DFT results

When GeW2AsSe4 in P-6 is calculated with r2SCAN, the ρ is 7.40 g cm⁻³, the decomposition energy (negative if stable) is 8 meV atom⁻¹ and the energy of cohesion is 4.57 eV/atom.
When cubic strontium titanium trioxide (face: (1 0 0), rich: Sr) is calculated with r²SCAN+rVV10, the γ_(100) (most stable termination, Sr-rich limit) is 0.88 J/m2.